| crystal | symmetry | theory | spin moment of Mn [μB] |
|---|---|---|---|
| 2-MnP4 | P-1 | SCAN | 0.00 |